When MnZr(BO3)2 (space group R-3, No. 148) is calculated with PBE, the magnetic moment is 0.00 μB/atom.
We ran PBE on ScCr2Te4 (space group C2/m) and found that its density is 5.90 g/cm³, its energy above competing phases is 46 meV/atom, its cohesive energy is 3.66 eV/atom and its states at Fermi level is 0.46 per eV per atom.